formula	symmetry	functional	result
As$_{6}$Ge$_{4}$O$_{25}$Sn	#148	r2SCAN+rVV10	electron effective mass for density of states calculations 0.46 mₑ; DOS effective mass m$_{d}$* for holes 6.30 mₑ; smallest splitting between the lowest and next conduction bands near the conduction band minimum 1.64 eV; lightest principal electron mass 0.47 mₑ; heaviest principal electron mass 0.48 mₑ; energy of the lowest opposite-spin conduction state above the conduction band minimum 0.00 eV
LiMg10O9(OH)F2	R-3m	r2SCAN+rVV10	electron effective mass for density of states calculations 0.50 mₑ; DOS effective mass m$_{d}$* for holes 6.31 mₑ; smallest splitting between the lowest and next conduction bands near the conduction band minimum 0.42 eV; lightest principal electron mass 0.47 mₑ; energy of the lowest opposite-spin conduction state above the conduction band minimum 0.00 eV; vertical energy gap from the conduction band edge to the next band up 0.42 eV
AsS$_{3}$	#213	r2SCAN+rVV10, without spin-orbit coupling, at 300 K	electron effective mass for density of states calculations 4.94 mₑ; DOS effective mass m$_{d}$* for holes 2.74 mₑ
LiDyO2	R-3m	r2SCAN+rVV10	electron effective mass for density of states calculations 1.82 mₑ; DOS effective mass m$_{d}$* for holes 8.14 mₑ; smallest splitting between the lowest and next conduction bands near the conduction band minimum 3.12 eV; lightest principal electron mass 0.73 mₑ; heaviest principal electron mass 1.04 mₑ; energy of the lowest opposite-spin conduction state above the conduction band minimum 0.00 eV
As2S3	Pmn21	r2SCAN+rVV10, without spin-orbit coupling, at 300 K	electron effective mass for density of states calculations 1.44 mₑ; DOS effective mass m$_{d}$* for holes 2.51 mₑ
Pb$_{2}$SnO$_{4}$ (lead-tin yellow type I)	#135	a calculation of effective masses (r2SCAN on HSE06's structure, without spin-orbit coupling)	electron effective mass for density of states calculations 0.34 mₑ; DOS effective mass m$_{d}$* for holes 4.32 mₑ; average hole effective mass 2.17 mₑ; smallest splitting between the lowest and next conduction bands near the conduction band minimum 0.19 eV; lightest principal electron mass 0.35 mₑ; heaviest principal electron mass 0.36 mₑ
BeSiN$_{2}$ (beryllium silicon nitride)	#26	a calculation of effective masses (r2SCAN on HSE06's structure, without spin-orbit coupling)	electron effective mass for density of states calculations 0.76 mₑ; DOS effective mass m$_{d}$* for holes 3.23 mₑ; average hole effective mass 1.81 mₑ; smallest splitting between the lowest and next conduction bands near the conduction band minimum 2.00 eV; lightest principal electron mass 0.35 mₑ; heaviest principal electron mass 0.60 mₑ
SrLaAlO$_{4}$ (LSAO)	#107	DFT-r2SCAN	electron effective mass for density of states calculations 0.70 mₑ; DOS effective mass m$_{d}$* for holes 6.19 mₑ; smallest splitting between the lowest and next conduction bands near the conduction band minimum 1.64 eV; lightest principal electron mass 0.61 mₑ; heaviest principal electron mass 1.02 mₑ; energy of the lowest opposite-spin conduction state above the conduction band minimum 0.00 eV